DFT results

r2SCAN+rVV10 predicts that monoclinic (P21/c) HfO2 with Ce on 6.25% of the cation sites (clamped to the polar phase's (001) plane at -2% biaxial strain, in its own lowest orientation, one quasi-random Hf30Ce2O64 cell) has a mean Bader charge of Ce of 2.40 e, a mean Bader charge of Hf of 2.71 e and a mean Bader charge of O of -1.35 e.